First-principles data

PET-MAD-S 1.6 (machine-learned potential) predicts that In2GaAl2As5 [R3m] has a bulk elastic modulus of 62 GPa.
PET-OMat-S (machine-learned potential) predicts that α-Sn [Fd-3m] has a bulk elastic modulus of 34 GPa. In experiments on it, the bulk modulus is 42.5 GPa (semiconducting form).
MACE-MPA-0 (machine-learned potential) predicts that Sr2PbTiO6 [P4/mmm] has a bulk elastic modulus of 131 GPa.
GGA-PBE predicts that tau-AlMn [#123] has a bulk elastic modulus of 131 GPa.
EAM (force field) predicts that Co$_{3}$Cu$_{2}$Ni [#8] has a bulk elastic modulus of 153 GPa.
LDA predicts that ordered Sn$_{0.375}$Si$_{0.625}$ [#215] has a bulk elastic modulus of 71 GPa.
PBE+D3(BJ) gives ordered In$_{0.25}$Ga$_{0.75}$S [#156] a bulk elastic modulus of 34 GPa.
GFN1-xTB (tight binding) predicts that CGe$_{4}$Si$_{3}$Sn$_{2}$ [#160] has a bulk elastic modulus of 82 GPa.
PET-OMat-S (machine-learned potential) gives ordered Si$_{0.5}$Ge$_{0.5}$ [#51] a bulk elastic modulus of 72 GPa.
MACE-MPA-0 (machine-learned potential) predicts that Au$_{3}$Ni$_{3}$Sn$_{2}$ [#6] has a bulk elastic modulus of 118 GPa.
r2SCAN+D3(BJ) gives B1 ClK a bulk elastic modulus of 22 GPa. In experiments on it, the bulk modulus is 17 GPa (sylvite, 298 K).
GGA-PBE gives BaH$_{3}$Li [#221] a bulk elastic modulus of 38 GPa.
Stillinger-Weber (force field) gives ordered Hg$_{0.25}$Zn$_{0.75}$S$_{0.75}$Se$_{0.25}$ [#156] a bulk elastic modulus of 78 GPa.
GGA-PBEsol predicts that Y2AlN3 [P-3m1] (at 10 GPa) has a bulk elastic modulus of 227 GPa.
SevenNet-l3i5 (machine-learned potential) gives L12-ordered CoPd$_{3}$ (lattice fixed to that of Pd$_{3}$Ir) a bulk elastic modulus of 160 GPa.
MACE-MPA-0 (machine-learned potential) gives Ge$_{2}$IrPt$_{3}$Si$_{2}$ [#6] a bulk elastic modulus of 183 GPa.
PET-OMat-S (machine-learned potential) predicts that Ta4CN [P-3] has a bulk elastic modulus of 273 GPa.
PET-OMat-S (machine-learned potential) gives ordered Hf$_{0.4}$Zr$_{0.6}$C [#166] a bulk elastic modulus of 225 GPa.
PET-OMat-S (machine-learned potential) gives Co$_{3}$Si$_{8}$W [#65] a bulk elastic modulus of 152 GPa.
MACE-MPA-0 (machine-learned potential) gives H2CdSnO4 [Pm] a bulk elastic modulus of 96 GPa.
MACE-MPA-0 (machine-learned potential) gives CuNi$_{7}$ [#225] a bulk elastic modulus of 200 GPa.
PET-OMat-S (machine-learned potential) gives Mn3Pt [Pm-3m] (remark: not the ground state) a bulk elastic modulus of 208 GPa.
GGA-PBE gives FNSr$_{2}$ [#166] a bulk elastic modulus of 54 GPa.
PET-MAD-S 1.6 (machine-learned potential) predicts that ordered Sn$_{0.125}$Si$_{0.875}$ [#121] has a bulk elastic modulus of 79 GPa.
MACE-MPA-0 (machine-learned potential) predicts that Co$_{3}$GeSi$_{3}$V [#146] has a bulk elastic modulus of 194 GPa.
GGA-PBEsol gives GeMgN$_{2}$ [#156] a bulk elastic modulus of 139 GPa.
GGA-PBE gives AlO$_{3}$Sc [#127] a bulk elastic modulus of 198 GPa. When AlO3Sc (GdFeO3-type perovskite, Pnma) is measured, the bulk modulus is 218 GPa (isothermal, from high-pressure compression).
SevenNet-l3i5 (machine-learned potential) gives CuInSn [#8] (remark: doubtful) a bulk elastic modulus of 54 GPa.
SevenNet-l3i5 (machine-learned potential) predicts that CN$_{2}$NbTa$_{2}$ [#156] has a bulk elastic modulus of 326 GPa.
MACE-MPA-0 (machine-learned potential) predicts that CHfTi [#160] has a bulk elastic modulus of 143 GPa.
r²SCAN gives L10 FeNi a bulk elastic modulus of 192 GPa.
r²SCAN predicts that GeTi3O8 [C2/m] has a bulk elastic modulus of 239 GPa.